Simulation summary

CuInSnS₄ thiospinel in Imma by r²SCAN => electronic contribution to the dielectric constant from r2SCAN 8.87
SrGe₄O₉ in C2 by r²SCAN => electronic contribution to the dielectric constant from r2SCAN 3.25
Ca₂Ti₃O₈ (calcium titanium oxide) in C2/m by r²SCAN => electronic contribution to the dielectric constant from r2SCAN 4.45
MgHfO₃ (magnesium hafnium oxide) in R3c by r²SCAN => electronic contribution to the dielectric constant from r2SCAN 3.84